With harmonic transition-state theory on r2SCAN+rVV10//rev-vdW-DF2, we obtain for the reaction Si2H6* → 2 SiH3* on Rh(211) precovered with 1.7 hfac per nm² (1.78 nm² cell, hfac: hexafluoroacetylacetonate) (remark: the same calculation in rev-vdW-DF2 missed its lab check on clean surfaces' barriers; an adsorbed state may be short-lived; only a state on top of the layer, and a chemisorbed one may have been missed; it may split as it lands; the layer has a lower arrangement that the search missed; the layer rearranges into a higher form than its reference, and a lower one may exist; the search may have missed a lower arrangement of the layer; the path may rise further; only an estimate, as no saddle converged; the slab's lower magnetic state isn't used) a log10 of the forward rate constant in s⁻¹ (200 °C) of 11.3, a log10 of the forward rate constant in s⁻¹ (300 °C) of 11.4 and a log10 of the forward rate constant in s⁻¹ (400 °C) of 11.5.
Calculations on the reaction Ni(dmap)2* → Ni(dmap)* + dmap* on Al-terminated NiAl(100) (dmap: 1-dimethylamino-2-propoxide) with harmonic transition-state theory on rev-vdW-DF2 (remark: this method missed its lab check on barriers; a bond is so stretched that an adsorbate may be little more than its pieces) yield a log10 of the forward rate constant in s⁻¹ (200 °C) of 11.1, a log10 of the forward rate constant in s⁻¹ (300 °C) of 11.4 and a log10 of the forward rate constant in s⁻¹ (400 °C) of 11.6.
With harmonic transition-state theory on optB88-vdW//rev-vdW-DF2, we obtain for the reaction CH3CH2I* → C2H5* + I* on Ru(0001) precovered with 1.9 (Cp) per nm² (1.59 nm² cell) (remark: the same calculation in rev-vdW-DF2 missed its lab check on clean surfaces' barriers; further bonds break past the saddle) a log10 of the forward rate constant in s⁻¹ (200 °C) of 12.4, a log10 of the forward rate constant in s⁻¹ (300 °C) of 12.5, a log10 of the forward rate constant in s⁻¹ (400 °C) of 12.5 and a log10 of the backward rate constant in s⁻¹ (300 °C, per site at unit coverages) of 1.4.
Calculations on F transfer to the surface (WOF4* → WOF3* + F*) on the Si-terminated (112) slab of tetragonal WSi2 with a preadsorbed W layer of 18.5 atoms nm⁻² (1.24 nm² cell) with harmonic transition-state theory on optB88-vdW//rev-vdW-DF2 (remark: the same calculation in rev-vdW-DF2 missed its lab check on clean surfaces' barriers; an adsorbed state may be short-lived; it may split as it lands; the layer is metastable; only an estimate, as no saddle converged; may be too fast, as any rise to the separated fragments isn't counted) yield a log10 of the forward rate constant in s⁻¹ (200 °C) of 12.5, a log10 of the forward rate constant in s⁻¹ (300 °C) of 12.5 and a log10 of the forward rate constant in s⁻¹ (400 °C) of 12.5.
Calculations on the reaction Co(acac)2* → Co(CH3C(O)CHC(CH2)O)(acac)* + H* on Si-terminated CoSi2(111) precovered with 5.4 Cl per nm² (1.49 nm² cell, acac: acetylacetonate) with harmonic transition-state theory on r2SCAN+rVV10//rev-vdW-DF2 (remark: the same calculation in rev-vdW-DF2 missed its lab check on clean surfaces' barriers; may be too fast, as any rise to the separated fragments isn't counted; may be bound too weakly, as this method favours another spin) yield a log10 of the forward rate constant in s⁻¹ (200 °C) of 7.3, a log10 of the forward rate constant in s⁻¹ (300 °C) of 8.0, a log10 of the forward rate constant in s⁻¹ (400 °C) of 8.5 and a log10 of the reaction probability per collision from the gas (300 °C, if the layer doesn't block it) of 0.0.
With harmonic transition-state theory on RPBE//rev-vdW-DF2, we obtain for the reaction Ni(iPr-amd)* → Ni* + iPr-amd* on Al-terminated Ni2Al3(10-11) (iPr-amd: N,N'-diisopropylacetamidinate) a log10 of the forward rate constant in s⁻¹ (200 °C) of 3.8, a log10 of the forward rate constant in s⁻¹ (300 °C) of 5.4, a log10 of the forward rate constant in s⁻¹ (400 °C) of 6.5 and a log10 of the backward rate constant in s⁻¹ (300 °C, per site at unit coverages) of 2.0.
With harmonic transition-state theory on rev-vdW-DF2, we obtain for the reaction Ir(C2H4)2(acac)* → Ir(C2H4)(acac)* + C2H4* on Ir(111) precovered with 23.0 B per nm² (1.61 nm² cell, acac: acetylacetonate) (remark: this method missed its lab check on clean surfaces' barriers; the layer has a lower arrangement that the search missed; the search may have missed a lower arrangement of the layer; DFT didn't follow the whole path; may be too fast, as any rise to the separated fragments isn't counted) a log10 of the forward rate constant in s⁻¹ (200 °C) of 2.9, a log10 of the forward rate constant in s⁻¹ (300 °C) of 4.4, a log10 of the forward rate constant in s⁻¹ (400 °C) of 5.5 and a log10 of the reaction probability per collision from the gas (300 °C) of 0.0.
Calculations on N(CH3)2(ads) → CH3NCH2(ads) + H(ads) on Si-terminated Mo5Si3(110) with harmonic transition-state theory on optB88-vdW//rev-vdW-DF2 (remark: the same calculation in rev-vdW-DF2 missed its lab check on barriers) yield a log10 of the forward rate constant in s⁻¹ (200 °C) of -2.3, a log10 of the forward rate constant in s⁻¹ (300 °C) of 0.4, a log10 of the forward rate constant in s⁻¹ (400 °C) of 2.3 and a log10 of the backward rate constant in s⁻¹ (300 °C, per site at unit coverages) of -2.0.
Calculations on the Langmuir–Hinshelwood reaction between Al(CH3CH(CH2)CH3)3* and RuCl2(CO)3* yielding Al(CH3CH(CH2)CH3)3Cl* and RuCl(CO)3* on the Al/Ru-terminated RuAl(110) slab with harmonic transition-state theory on optB88-vdW//rev-vdW-DF2 (remark: the same calculation in rev-vdW-DF2 missed its lab check on barriers; close to its periodic image, so may depend on the cell's size; a much lower path may exist; only an estimate, as no saddle converged) yield a log10 of the forward rate constant in s⁻¹ (200 °C, per site at unit coverages) of -18.3, a log10 of the forward rate constant in s⁻¹ (300 °C, per site at unit coverages) of -12.7, a log10 of the forward rate constant in s⁻¹ (400 °C, per site at unit coverages) of -8.8 and a log10 of the backward rate constant in s⁻¹ (300 °C, per site at unit coverages) of -12.0.
Calculations on the reaction SiHCl3* → SiHCl2* + Cl* on Ni/Si-terminated NiSi(111) precovered with 1.9 (Cp) per nm² (1.54 nm² cell) with harmonic transition-state theory on rev-vdW-DF2 (remark: this method missed its lab check on clean surfaces' barriers; the surface itself rearranges; the layer rearranges into a higher form than its reference, and a lower one may exist; a lower path, on which other bonds change too, may exist; the saddle is mainly another motion than the bond's breaking) yield a log10 of the forward rate constant in s⁻¹ (200 °C) of 1.4, a log10 of the forward rate constant in s⁻¹ (300 °C) of 3.2, a log10 of the forward rate constant in s⁻¹ (400 °C) of 4.5, a log10 of the backward rate constant in s⁻¹ (300 °C, per site at unit coverages) of -10.5 and a log10 of the reaction probability per collision from the gas (300 °C, if the layer doesn't block it) of -8.6.
Calculations on the SiCl4* → SiCl3* + Cl* step on NiSi2(111) with Si termination and 5.2 Cl per nm² preadsorbed (1.15 nm² cell) with harmonic transition-state theory on optB88-vdW//rev-vdW-DF2 (remark: the same calculation in rev-vdW-DF2 missed its lab check on clean surfaces' barriers) yield a log10 of the forward rate constant in s⁻¹ (200 °C) of -1.2, a log10 of the forward rate constant in s⁻¹ (300 °C) of 1.2, a log10 of the forward rate constant in s⁻¹ (400 °C) of 2.9, a log10 of the backward rate constant in s⁻¹ (300 °C, per site at unit coverages) of -0.2 and a log10 of the reaction probability per collision from the gas (300 °C, if the layer doesn't block it) of -8.6.
With harmonic transition-state theory on r2SCAN+rVV10//rev-vdW-DF2, we obtain for MoOCl4(a) → MoOCl3(a) + Cl(a) on the Mo(321) surface with a preadsorbed boron density of 16.2 atoms/nm² (1.11 nm² cell) (remark: the same calculation in rev-vdW-DF2 missed its lab check on clean surfaces' barriers; it may split as it lands; the search may have missed a lower arrangement of the layer; may be too fast, as any rise to the separated fragments isn't counted) a log10 of the forward rate constant in s⁻¹ (200 °C) of 12.4, a log10 of the forward rate constant in s⁻¹ (300 °C) of 12.4 and a log10 of the forward rate constant in s⁻¹ (400 °C) of 12.4.
Calculations on the reaction Al(N(CH3)2)3* → Al(N(CH3)2)2* + N(CH3)2* on Al-terminated θ-CuAl2(001) precovered with 1.1 iPr-amd per nm² (1.83 nm² cell, iPr-amd: N,N'-diisopropylacetamidinate) with harmonic transition-state theory on optB88-vdW//rev-vdW-DF2 (remark: the same calculation in rev-vdW-DF2 missed its lab check on clean surfaces' barriers; the surface itself rearranges; may be too fast, as any rise to the separated fragments isn't counted) yield a log10 of the forward rate constant in s⁻¹ (200 °C) of 2.7, a log10 of the forward rate constant in s⁻¹ (300 °C) of 4.6 and a log10 of the forward rate constant in s⁻¹ (400 °C) of 6.0.
Calculations on the reaction CH3CHO* → CH3CO* + H* on Pt(111) with harmonic transition-state theory on optB88-vdW//rev-vdW-DF2 (remark: the same calculation in rev-vdW-DF2 missed its lab check on barriers) yield a log10 of the forward rate constant in s⁻¹ (200 °C) of 12.1, a log10 of the forward rate constant in s⁻¹ (300 °C) of 12.2, a log10 of the forward rate constant in s⁻¹ (400 °C) of 12.3, a log10 of the backward rate constant in s⁻¹ (300 °C, per site at unit coverages) of 3.0 and a log10 of the reaction probability per collision from the gas (300 °C) of -1.3.
Calculations on the reaction H2O* + Cl* → HCl* + OH* on Al-terminated D023-ZrAl3(110) with harmonic transition-state theory on r2SCAN+rVV10//rev-vdW-DF2 (remark: the same calculation in rev-vdW-DF2 missed its lab check on barriers) yield a log10 of the forward rate constant in s⁻¹ (200 °C, per site at unit coverages) of 4.3, a log10 of the forward rate constant in s⁻¹ (300 °C, per site at unit coverages) of 5.7, a log10 of the forward rate constant in s⁻¹ (400 °C, per site at unit coverages) of 6.6 and a log10 of the backward rate constant in s⁻¹ (300 °C, per site at unit coverages) of 8.9.
With harmonic transition-state theory on r2SCAN+rVV10//rev-vdW-DF2, we obtain for the reaction cod* → cyclo[CH2CH2CHCHCH2CHCHCH]* + H* on Al/Cu-terminated η2-CuAl(001) (axes b < c < a) (cod: 1,5-cyclooctadiene) (remark: the same calculation in rev-vdW-DF2 missed its lab check on barriers) a log10 of the forward rate constant in s⁻¹ (200 °C) of 3.6, a log10 of the forward rate constant in s⁻¹ (300 °C) of 5.1, a log10 of the forward rate constant in s⁻¹ (400 °C) of 6.2, a log10 of the backward rate constant in s⁻¹ (300 °C, per site at unit coverages) of 7.0 and a log10 of the reaction probability per collision from the gas (300 °C) of -1.2.
With harmonic transition-state theory on rev-vdW-DF2, we obtain for the breakup of surface-bound SiH2I into an adsorbed SiHI fragment and one hydrogen adatom on the scandium/silicon-terminated (010) face of ScSi (c the shortest axis, b the longest) (remark: this method missed its lab check on barriers; a bond is so stretched that an adsorbate may be little more than its pieces; the barrier may be far too high, as the path may not begin at the reactant's lowest pose; only an estimate, as no saddle converged; a reactant or product has no intact minimum) a log10 of the forward rate constant in s⁻¹ (200 °C) of 10.5, a log10 of the forward rate constant in s⁻¹ (300 °C) of 10.9 and a log10 of the forward rate constant in s⁻¹ (400 °C) of 11.3.
Calculations on the reaction ScCp3* → ScCp2* + (Cp)* on Al/Sc-terminated Al3Sc(111) precovered with 2.5 (Cp) per nm² (2.03 nm² cell) with harmonic transition-state theory on RPBE//rev-vdW-DF2 (remark: the surface itself rearranges; an adsorbed state may be short-lived; only an estimate, as no saddle converged; may be too fast, as any rise to the separated fragments isn't counted; the reactant is unbound in this method, so this means little) yield a log10 of the forward rate constant in s⁻¹ (200 °C) of 3.7, a log10 of the forward rate constant in s⁻¹ (300 °C) of 5.4 and a log10 of the forward rate constant in s⁻¹ (400 °C) of 6.6.
Calculations on the reaction SiF2N(CH3)2* → SiFN(CH3)2* + F* on Si-terminated ZrSi2(021) (axes c < a < b) with harmonic transition-state theory on r2SCAN+rVV10//rev-vdW-DF2 (remark: the same calculation in rev-vdW-DF2 missed its lab check on barriers) yield a log10 of the forward rate constant in s⁻¹ (200 °C) of -1.5, a log10 of the forward rate constant in s⁻¹ (300 °C) of 0.9, a log10 of the forward rate constant in s⁻¹ (400 °C) of 2.6 and a log10 of the backward rate constant in s⁻¹ (300 °C, per site at unit coverages) of 1.8.
Calculations on the reaction Ru(dmbd)* → Ru(CH3C(CH)C(CH2)CH3)* + H* on Ru/Si-terminated CsCl-type RuSi(110) precovered with 14.4 Si per nm² (0.97 nm² cell, dmbd: 2,3-dimethylbutadiene) with harmonic transition-state theory on r2SCAN+rVV10//rev-vdW-DF2 (remark: the same calculation in rev-vdW-DF2 missed its lab check on clean surfaces' barriers; the barrier may be too high, as the path starts above the reactants' lowest state; the surface itself rearranges; the layer rearranges into a higher form than its reference, and a lower one may exist; the barrier may be too low, as DFT didn't follow the whole path) yield a log10 of the forward rate constant in s⁻¹ (200 °C) of -6.6, a log10 of the forward rate constant in s⁻¹ (300 °C) of -3.2 and a log10 of the forward rate constant in s⁻¹ (400 °C) of -0.9.
Calculations on the reaction SiH2Cl2* → SiH2Cl* + Cl* on Si-terminated PtSi(011) (axes b < a < c) precovered with 4.4 PF3 per nm² (1.58 nm² cell) with harmonic transition-state theory on RPBE//rev-vdW-DF2 (remark: the layer has a lower arrangement that the search missed; the surface itself rearranges; the layer rearranges into a higher form than its reference, and a lower one may exist; the search may have missed a lower arrangement of the layer) yield a log10 of the forward rate constant in s⁻¹ (200 °C) of -5.6, a log10 of the forward rate constant in s⁻¹ (300 °C) of -2.6, a log10 of the forward rate constant in s⁻¹ (400 °C) of -0.5 and a log10 of the reaction probability per collision from the gas (300 °C, if the layer doesn't block it) of -19.5.
With harmonic transition-state theory on rev-vdW-DF2, we obtain for the surface reaction CH2C_ads → CHC_ads + H_ads on tetragonal MoSi2(110) terminated by both Mo and Si atoms (remark: this method missed its lab check on barriers; a much lower path may exist) a log10 of the forward rate constant in s⁻¹ (200 °C) of -2.2, a log10 of the forward rate constant in s⁻¹ (300 °C) of 0.5, a log10 of the forward rate constant in s⁻¹ (400 °C) of 2.4 and a log10 of the backward rate constant in s⁻¹ (300 °C, per site at unit coverages) of 6.5.